α-cristobalite SiO₂(101) at a coverage of 4.9 F/nm², one impact of a neutral 50 eV Ar atom, incident along the normal, on a line that passes 0.67 Å from F 0.9 Å above the top and 1.21 Å from Si 0.6 Å below the top, slab at 0 K, depths below the host's highest atom, negative above it | r²SCAN molecular dynamics (remark: one trajectory, not a mean) | depth of the impinging particle after 26.6 fs of simulation time: -0.93 Å | depth of the impinging particle after 33.4 fs of simulation time: -0.47 Å | depth of the impinging particle after 66.1 fs of simulation time: -0.22 Å | depth of the impinging particle after 112.8 fs of simulation time: -1.47 Å | depth of the impinging particle after 132.6 fs of simulation time: -2.15 Å | depth of the impinging particle after 169.2 fs of simulation time: -3.47 Å